zinc blende indium(III) phosphide, Ge_P center, charge -1 by PBEsol -> Ge–In interatomic distance (4 closest In neighbours) 2.56 Å, radial force constant k_r between Ge and each of its 4 nearest In neighbours 7.1 eV/Å²